{"formula": "Tb6FeBi2", "sg": "P-62m", "xc": "PBEsol+DMFT", "remark": "4f levels left out", "calculated band-gap energy [eV]": 0.00}
{"formula": "YMnC2", "sg": "Cmcm, #63", "case": "uudd state", "xc": "HSEsol", "calculated band-gap energy [eV]": 0.00}
{"formula": "C5H4Br2OS2", "sg": "C2/c, #15", "case": "P = 1 GPa", "xc": "DSH", "calculated band-gap energy [eV]": 4.47}
{"formula": "Nb2MoO8", "sg": "Cmm2, #35", "xc": "GW (G0W0 from r2SCAN)", "calculated band-gap energy [eV]": 2.49}
{"formula": "PbSrTi2O6", "sg": "I-42m, #121", "case": "P = 4 GPa", "xc": "evGW0@r2SCAN", "calculated band-gap energy [eV]": 3.68, "experiment": "Pb0.5Sr0.5TiO3 (alloy): optical gap = 3.55 eV (film)"}
{"formula": "Mn3Pd7", "sg": "C2/m, #12", "case": "NSP calculation", "xc": "BEEF-vdW", "calculated band-gap energy [eV]": 0.00}
{"formula": "AuBiO2", "sg": "P6_3/mmc, #194", "xc": "N12-SX", "calculated band-gap energy [eV]": 1.57}
{"formula": "HgZn3S2Se2", "sg": "R3m, #160", "case": "under biaxial strain of -1% in the (0001) plane", "xc": "HSE06", "calculated band-gap energy [eV]": 1.11}
{"formula": "GeH3BCl5NSi", "sg": "P21/m", "case": "at 2 GPa", "xc": "HSE06+D3", "calculated band-gap energy [eV]": 6.09}
{"formula": "dinickel nitride", "sg": "P4_2/mnm, #136", "xc": "PBEsol+DMFT", "calculated band-gap energy [eV]": 0.00}
{"formula": "C2F3N", "sg": "Cmc2_1, #36", "case": "P = 3 GPa", "xc": "HSE06+D3", "calculated band-gap energy [eV]": 8.71}
{"formula": "Hf3V4N7", "sg": "C2/m, #12", "case": "fixed Hf3Nb4N7 cell", "xc": "HISS", "calculated band-gap energy [eV]": 0.00}